Calculated properties

Calculations on a substitutional Sn impurity at the Al site (Sn_Al) in hexagonal Ti6RuAlC4 in P-6m2 (sublattice concentration 1/4) with optB88-vdW (remark: doubtful: it includes the strain energy of another functional's geometry) yield a substitution energy of -0.02 eV.
Calculations on Ga substituting for Pb in PbO2 in Pnma (1 in 8) with r2SCAN yield a substitution energy of -0.11 eV.
Calculations on Al substituting for Co in CoC4N6 in Pnnm (1 in 4) with HSE06 (remark: doubtful: it includes the strain energy of another functional's geometry) yield a substitution energy of -0.98 eV.
Calculations on a substitutional Al impurity at the Mn site (Al_Mn) in Heusler Co2MnGa in Fm-3m (sublattice concentration 1/8) with BEEF-vdW yield a substitution energy of -0.57 eV.
Calculations on a substitutional Ru impurity at the In site (Ru_In) in thortveitite-type In2Ge2O7 (sublattice concentration 1/6) with MACE-MPA-0 (machine-learned potential) yield a substitution energy of 3.11 eV.
Calculations on a substitutional Ag impurity at the Cu site (Ag_Cu) in tetragonal WPt6Cu in P4/mmm (sublattice concentration 1/4) with r2SCAN+rVV10 yield a substitution energy of 0.44 eV.
With SevenNet-0 (machine-learned potential), we obtain for a substitutional W impurity at the Sc site (W_Sc) in tetragonal ScRhAu2 in P4/mmm (sublattice concentration 1/8) a substitution energy of 3.17 eV.
With rev-vdW-DF2, we obtain for a substitutional Ti impurity at the Hf site (Ti_Hf) in trigonal HfZr3STe7 in P3m1 (sublattice concentration 1/4) (remark: doubtful: it includes the strain energy of another functional's geometry) a substitution energy of 0.49 eV.
Calculations on Ca substituting for La in La2Sn2O7 in Fd-3m (1 in 8) with PBEsol yield a substitution energy of 3.54 eV.
With PBEsol, we obtain for a substitutional Au impurity at the Zn site (Au_Zn) (9-fold site) in monoclinic Ba2Zn2Al in C2/m (sublattice concentration 1/12) a substitution energy of -1.12 eV.
With r2SCAN, we obtain for a substitutional Mg impurity at the Ag site (Mg_Ag) in tetragonal SrScAg2 in P4/mmm (sublattice concentration 1/16) a substitution energy of 0.56 eV.
Calculations on a substitutional Hg impurity at the Ga site (Hg_Ga) (site 2 of 4) in monoclinic CdGa4P4S in Cm (sublattice concentration 1/12) with vdW-DF2 (remark: doubtful: it includes the strain energy of another functional's geometry) yield a substitution energy of 1.92 eV.